Calculations on MgCd2P2 [P-3m1, trigonal] with HSE06 with spin-orbit coupling where it matters, averaged at 300 K yield a direction-averaged hole mass from HSE06 of 0.51 m0.
With HSE06 with spin-orbit coupling where it matters, averaged at 300 K, we obtain for Li3CdZn2In3As3P3 [Pmm2, orthorhombic] (carriers: both) a direction-averaged hole mass from HSE06 of 0.25 m0.
Calculations on Rb3K3NaMg7H8F13 [Pmm2, orthorhombic] (carriers: holes) with HSE06 with spin-orbit coupling where it matters, averaged at 300 K, over all directions yield a direction-averaged hole mass from HSE06 of 1.19 m0.
Calculations on Sr6PbFe4O10Cl6 [P4/mmm, tetragonal] (carriers: holes) with HSE06 with spin-orbit coupling where it matters, averaged at 300 K, over all directions (remark: without spin-orbit coupling) yield a direction-averaged hole mass from HSE06 of 0.28 m0.
Calculations on ordered BaMg0.5Cd1.5As2 [P-4m2, tetragonal] (carriers: both) with HSE06 with spin-orbit coupling where it matters, averaged at 300 K, over all directions yield a direction-averaged hole mass from HSE06 of 0.23 m0.
Calculations on CdZn2BeTe4 [P-4m2, tetragonal] (carriers: both) with HSE06 with spin-orbit coupling where it matters, averaged at 300 K, over all directions yield a direction-averaged hole mass from HSE06 of 0.41 m0.
With HSE06 with spin-orbit coupling where it matters, averaged at 300 K, over all directions, we obtain for ThHf3Zr4TeS23 [Pm, monoclinic] (carriers: holes) a direction-averaged hole mass from HSE06 of 0.54 m0.
Calculations on TlDySe2 [R-3m, rhombohedral] with HSE06 with spin-orbit coupling where it matters, averaged at 300 K (remark: without spin-orbit coupling) yield a direction-averaged hole mass from HSE06 of 0.26 m0.
With HSE06 with spin-orbit coupling where it matters, averaged at 300 K, over all directions, we obtain for CsSm5Te8 [C2/m] (remark: without spin-orbit coupling) a direction-averaged hole mass from HSE06 of 0.64 m0.
With HSE06 with spin-orbit coupling where it matters, averaged at 300 K, we obtain for CaCuO2 [C2/m] (remark: without spin-orbit coupling) a direction-averaged hole mass from HSE06 of 2.50 m0.
With HSE06 with spin-orbit coupling where it matters, averaged at 300 K, we obtain for vacancy-ordered double perovskite cesium hexaiodoplatinate(IV) (carriers: holes) a direction-averaged hole mass from HSE06 of 1.43 m0.
With HSE06 with spin-orbit coupling where it matters, averaged at 300 K, over all directions, we obtain for ordered Mg0.25Cd0.25Zn0.5Te [R3m, rhombohedral] (carriers: both) a direction-averaged hole mass from HSE06 of 0.42 m0.